hydroxylated monoclinic ZrO2(-111), with 4.5 bridging OH per nm², F atom (bonded to H, and to Zr of the surface; donating an H bond to O) of intact adsorbed HF, coverage 0.75 per nm²
functional: r2SCAN+rVV10
remark: at best metastable, as a reacted form is lower
bond distance R(F–H): 1.08 angstrom
adsorbate–surface F–Zr bond length: 2.26 angstrom
donated H-bond length (H···O): 1.28 angstrom
height above the topmost non-hydrogen atom of the adsorbate-free surface: 0.3 angstrom